Computed values

the Ni7Pd5(100) surface [#12] (film 11.7 angstroms in thickness) was studied in PBEsol, where its density of states within about 0.2 eV of the Fermi level equals 1.709 states/eV per atom, its spin polarisation near the Fermi level equals -78.42 % and its largest spin moment on one atom equals 0.847 μB.
Within HSEsol, the CoNi3(11-20) surface [#187] (film 4.9 angstroms in thickness) (remark: doubtful: the cells may be in different spin or electronic states, so their differences needn't come from the stated change) is found to have a density of states within about 0.2 eV of the Fermi level of 0.297 states/eV per atom, a spin polarisation near the Fermi level of -14.01 % and a largest spin moment on one atom of 2.152 μB.
Within HSE06, the (100) surface of LaZn3Si [I4mm] (4.2 Å film) is found to have a density of states within about 0.2 eV of the Fermi level of 0.441 states/eV per atom.
S2SeTaTe5Ti3 [#6] was studied in LDA, where its density of states within about 0.4 eV of the Fermi level equals 0.558 states/eV per atom.
A (100) surface slab of Pd3W (film thickness ca. 9 Å, {0001} surface in the underlying hexagonal setting, Ni substitution at the outermost Pd positions) was studied in HSE12s, where its density of states within about 0.2 eV of the Fermi level equals 0.660 states/eV per atom.
A neutral Bi monovacancy (V_{Bi}) in BiCu3O4 [#223] (32-site supercell) was studied in r²SCAN+SOC, where its density of states within about 0.4 eV of the Fermi level equals 0.505 states/eV per atom.
Cr5N4Ta3 [#99] was studied in r2SCAN (remark: doubtful), where its lattice constant a equals 2.997 Å and its lattice constant c equals 14.64 Å.
InGaAlP3 [Cmc21] was studied in GAM (remark: doubtful: it includes the strain energy of another functional's geometry), where its formation energy equals -0.13 eV per atom.